Computed values

## sp²-hybridized amorphous BN, one Cl2 molecule
r²SCAN on r²SCAN+rVV10 geometries results
remark: not checked against measurements; the glass is a bond-switching model; for the intact gas, which may also react with the glass
dissolution energy at the most favourable site (referenced to the free gas, negative for binding, 5-cell median): -0.03 eV

## reaction 3/2 Zn(C2H5)2(g) + 1/2 [RhCl3]2(g) → Rh(s) + 3/2 ZnCl2(g) + 3/2 C2H4(g) + 3/2 C2H6(g)
optB88-vdW//rev-vdW-DF2 results
remark: this method missed its lab check, putting depositions too far uphill
reaction energy from total electronic energies: -3.83 eV
ΔG$_{rxn}$ (200 °C, each gas at 1 bar): -5.32 eV
ΔG$_{rxn}$ (300 °C, each gas at 1 bar): -5.61 eV
ΔG$_{rxn}$ (400 °C, each gas at 1 bar): -5.90 eV

## amorphous Al2O3 with 7.2 OH per nm², methanesulfonic acid adsorbed, 1.11 nm² cell
rev-vdW-DF2//r²SCAN+rVV10 results
remark: not checked against measurements; one patch of a glass that a learned potential made; the slab has a lower form
molecular adsorption energy (negative if bound): -1.33 eV

## gas-phase reaction TiCl3(NCO) → TiCl3 + NCO
PBE0-D3(BJ) results
remark: not checked against measurements
ΔH$_{diss}$(298 K) of the bond: 382.7 kJ/mol
molar reaction entropy Δ_rS_m at 298 K and 1 bar: 167 J/(mol K)

## antipolar Pbca phase of Hf$_{0.5}$Zr$_{0.5}$O$_{2}$ with Yb substituted on 6.25% of the cation sites and 1.56% of the O sites vacant for charge compensation, stress-free, one quasi-random Hf15Zr15Yb2O63 cell
r2SCAN results
remark: not checked against measurements
energy referenced to the polar Pca21 structure: -10.0 meV per formula unit

## Mo(110), with half a layer of O in threefold hollows (2×1), Al atom (in C4H10AlO; bonded to O and C, and to 2 O of the surface) of reacted AlMe2(OiPr) (split into C4H10AlO (on Mo and O) and CH3 (on Mo)), coverage 0.89 per nm²
PBEsol ΔSCF on r²SCAN+rVV10 geometries results
remark: its lab check passed, but had no case like this; its calibration, in a metal, may not carry over; other products may be lower
Al 2p3/2 binding energy (referenced to the Fermi level, calibrated to one measured line): 73.97 eV

## Ta2C in P-3m1, H migration by the interstitial mechanism, no tunneling, in the fastest direction, within the (001) plane, under 1 bar of H2, as if the solution stayed dilute and no compound formed
r²SCAN+rVV10 + harmonic transition-state theory on rescaled r²SCAN geometries and vibrations results
remark: not checked against measurements
log10 permeability in atoms/(m·s) at 400 °C: 16.9
log10 permeability in atoms/(m·s) at 800 °C: 17.7

## Fe + Te system (two neutral atoms in free space), lowest electronic state found, relative to the separate atoms
scalar-relativistic Hartree-Fock results
remark: not checked against measurements
interaction energy at a separation of 0.7 Å: 654.4 eV
interaction energy at a separation of 0.8 Å: 408.2 eV
interaction energy at a separation of 0.9 Å: 262.9 eV
interaction energy at a separation of 1 Å: 171.0 eV
interaction energy at a separation of 1.1 Å: 112.1 eV
interaction energy at a separation of 1.2 Å: 73.74 eV

## the reaction Si2H6* → 2 SiH3* on Si-terminated TaSi2(10-12)
RPBE//rev-vdW-DF2 results
remark: not checked against measurements; an adsorbate has partly split
reaction energy with each species adsorbed separately: -0.42 eV

## polar Pca2₁ phase of HfO$_{2}$ with 75 cat.% Zr, stress-free, one quasi-random Zr24Hf8O64 cell
LDA results
calculated band gap E$_{g}$ (counting any defect levels): 4.0 eV

## gas-phase ligand exchange Ni(CH2CHCH2)Cp + SiH2Cl2 → NiCpCl + SiH2ClCH2CHCH2
transition-state theory with Eckart tunneling on PBE0-D3(BJ)//ωB97X-D3(BJ) results
remark: not checked against measurements; needs a change of spin, so may be far slower
log10 k$_{HPL}$ (triplet pathway, T = 100 °C, k in cm³/molecule/s): -24.2
log10 k$_{HPL}$ (triplet pathway, T = 200 °C, k in cm³/molecule/s): -22.2
log10 k$_{HPL}$ (triplet pathway, T = 300 °C, k in cm³/molecule/s): -20.8
log10 k$_{HPL}$ (triplet pathway, T = 400 °C, k in cm³/molecule/s): -19.8

## alpha-quartz SiO2 in P3221, B on Si's site next to interstitial H, charge +1, spin 1/2, about C1 symmetry, nucleus: Si with 4 O at 1.59 to 1.71 Å, 1.71 Å from the atom with the most spin
DD-PBE0 on HSE06 geometries results
remark: HSE06, which gave the structure, may spread the hole too far
Voronoi atomic spin population ρ: -0.006 electrons